Calculated properties

crystal & space group & functional & result \\
\hline
C11H9ClN4O4 & #2 & r2SCAN+rVV10 & carbon 2p occupation number per atom 2.5; centre of gravity of the occupied C 2p states with respect to the top of the valence band -4.97 eV; hydrogen 1s occupation number per atom 0.6; centre of gravity of the occupied H 1s states with respect to the top of the valence band -6.32 eV; oxygen 2p occupation number per atom 4.5; centre of gravity of the occupied O 2p states with respect to the top of the valence band -2.95 eV \\
GaNi12Si3 & #123 & r2SCAN meta-GGA & silicon 3p occupation number per atom 3.0; barycentre of the filled part of the Si 3p band referenced to the Fermi energy -5.11 eV \\